PET-OMat-S (machine-learned potential) gives InGaAl2Sb4 (space group I-4) an isotropic shear modulus μ (Hill approximation) of 25.13 GPa, a VRH Young's modulus of 63.68 GPa, a C11 of 68.45 GPa, a C12 of 33.99 GPa, a C13 of 34.24 GPa and a C33 of 68.15 GPa.